Calculated properties

- PSI3 [R3m]: HSE06 hybrid DFT theoretical least direct gap 2.26 eV